DFT results

tetragonal C1 Hf2 N2 Ti1 (I4mm) / LDA (VWN) / electronic DOS in a window of about ±0.2 eV centered on the Fermi energy 0.320 states/eV per atom
CuGaO2 (Cmc21), at 10 GPa / DFT (PBE) (remark: doubtful) / electronic DOS in a window of about ±0.2 eV centered on the Fermi energy 0.075 states/eV per atom
orthorhombic C2 V1 W1 (Pmm2) / DFT (r2SCAN) / electronic DOS in a window of about ±0.2 eV centered on the Fermi energy 0.728 states/eV per atom / avg. Fermi velocity v_F 2.995 10⁵ m/s
tetragonal Ca1 Ga2 Zn2 (P4/nmm) / rSCAN / electronic DOS in a window of about ±0.2 eV centered on the Fermi energy 0.312 states/eV per atom
hexagonal Cu1 Ti1 (P63/mmc) / DFT-LDA / electronic DOS in a window of about ±0.2 eV centered on the Fermi energy 1.903 states/eV per atom / avg. Fermi velocity v_F 1.389 10⁵ m/s / spin polarization ratio near the Fermi energy -19.16 % / maximum local spin moment 0.330 μ_B
hexagonal As2 F2 Sb1 V1 (P-6m2) / LDA+U / electronic DOS in a window of about ±0.2 eV centered on the Fermi energy 0.320 states/eV per atom
trigonal Ag1 Li1 Sn2 (P-3m1) / DFT (PBE) / electronic DOS in a window of about ±0.2 eV centered on the Fermi energy 0.387 states/eV per atom / avg. Fermi velocity v_F 9.337 10⁵ m/s
In4GaBi5 (R3m), on the lattice of In4GaSb5 / DFT (PBE) (remark: doubtful) / electronic DOS in a window of about ±0.2 eV centered on the Fermi energy 0.094 states/eV per atom